monoclinic Rb2Ag2SrBr6 (space group C2/m, No. 12) by r2SCAN+rVV10 → electron band mass 0.41 m0